## OH-terminated m-HfO2(001) (7.6 bridging OH nm⁻²), N atom (bonded to N) of intact adsorbed N2O, coverage = 0.95/nm2
r2SCAN on r2SCAN+rVV10 geometries results
remark: less sure, as electrons probably drifted into a level that the hole pulls down
Bader charge of N (with the core hole, counting its charge): -0.20 e
adsorbate's gain of Bader electrons with the core hole (which overstates the charge transfer): 0.31